{"compound": "Sr2Ti2O5", "space_group": "#123", "method": "DFT (r2SCAN)", "modulus of rigidity (G) [GPa]": 85, "Young's modulus [GPa]": 213}
{"compound": "LiHf2N3", "space_group": "Cmcm", "method": "DFT (r2SCAN)", "modulus of rigidity (G) [GPa]": 63, "Young's modulus [GPa]": 163}
{"compound": "Sr3Ag2", "space_group": "R-3", "method": "DFT (r2SCAN)", "modulus of rigidity (G) [GPa]": 10, "Young's modulus [GPa]": 26}
{"compound": "ordered Hf0.5Zr0.5AuGa", "space_group": "#187", "method": "r2SCAN+rVV10", "modulus of rigidity (G) [GPa]": 75, "Young's modulus [GPa]": 193}